DFT results

- InNbO4 in Pnc2, neutral Nb interstitial, 24-atom cell, from the pure elements: r2SCAN meta-GGA formation energy 2.68 eV
- Au$_{7}$Ga$_{4}$Y$_{3}$ in P$\bar{1}$, neutral $\mathrm{V_{Y}}$ defect (site 1 of 2), 28-atom cell, chemical potentials of the pure elements: DFT (PBEsol) formation energy 2.95 eV
- CoRhTaZn in I$\bar{4}$m2, neutral $\mathrm{Zn_{Rh}}$ defect, 32-atom cell, chemical potentials of the pure elements: r2SCAN meta-GGA formation energy 1.95 eV
- Ga$_{2}$In$_{2}$Se$_{3}$Te in Pm, neutral $\mathrm{V_{Ga}}$ defect (site 4 of 4), 32-atom cell, chemical potentials of the pure elements: rVV10 formation energy 1.67 eV
- Rh$_{3}$Zn in P6$_{3}$/mmc, neutral $\mathrm{V_{Zn}}$ defect, 24-atom host supercell, Rh-rich regime: HSE06 hybrid DFT (remark: doubtful: it includes the strain energy of another functional's geometry) formation energy 2.18 eV
- As$_{3}$Ga$_{3}$In$_{2}$Sb$_{2}$ in Cm, neutral $\mathrm{Ga_{In}}$ defect, 30-atom cell, chemical potentials of the pure elements: LAK (remark: doubtful: it includes the strain energy of another functional's geometry) formation energy -0.27 eV
- Sr2CrTaO6 in I4/m, neutral Sr vacancy, 30-atom cell, from the pure elements: DFT (PBEsol) (remark: not the ground state) formation energy 5.73 eV
- La$_{4}$O$_{4}$Sb$_{3}$ in C2, neutral $\mathrm{V_{La}}$ defect (site 3 of 3), 33-atom cell, chemical potentials of the pure elements: MACE-MPA-0 (machine-learned potential) (remark: doubtful) formation energy 5.54 eV
- MgO$_{6}$Sn$_{4}$Zn, neutral $\mathrm{V_{Sn}}$ defect (site 1 of 4) in a sheet, 36-atom cell, chemical potentials of the pure elements: r2SCAN+D3(BJ) formation energy 2.93 eV
- Al$_{3}$FeIr$_{4}$ in P4/mmm, neutral $\mathrm{V_{Ir}}$ defect, 32-atom cell, chemical potentials of the pure elements: DFT (PBEsol) formation energy 1.10 eV
- CaLa3Fe4O12 in Pm, neutral O vacancy (site 5 of 8), 40-atom cell, from the pure elements: HSE06 hybrid DFT (remark: doubtful: it includes the strain energy of another functional's geometry) formation energy 1.71 eV
- B$_{2}$CaCo$_{3}$ in P6/mmm, neutral $\mathrm{V_{B}}$ defect, 36-atom cell, chemical potentials of the pure elements: PET-OMat-S (machine-learned potential) formation energy 1.99 eV